* c-boron monoarsenide, H–Si complex (H$_{i}$–Si$_{B}$), C3v-symmetric defect, net charge 0: RPBE at r²SCAN's lattice bond length H-Si (at the defect, 64-site cell, one k-point) 1.544 Å